Computed values

| Formula | Space group | System | Theory | Remark | Result |
|---|---|---|---|---|---|
| InLa2Pd6(10-11) | P-3m1 | thickness t = 11.6 Å | DFT-PBEsol | - | density of states within about 0.2 eV of the Fermi level 0.305 states/eV per atom |
| La2Au3AgAl4 | C222 | Pb substituting for Al (site 2 of 3), 1 in 12 | BLYP | doubtful: it includes the strain energy of another functional's geometry | substitution energy 1.43 eV |